DFT results

At the DD-PBE0 on HSE06 geometries level, Sr on Hf's site next to interstitial Cu in monoclinic HfO2 (space group P21/c) (charge +2, spin 1/2, about C1 symmetry, nucleus: Hf with 7 O at 2.01 to 2.45 Å, 2.04 Å from the atom with the most spin) (remark: the isotropic part lacks core polarization) shows an isotropic hyperfine coupling constant of ¹⁷⁷Hf of -22.9 MHz and an axial part (A∥ − A_iso)/2 of the ¹⁷⁷Hf hyperfine tensor of -0.95 MHz.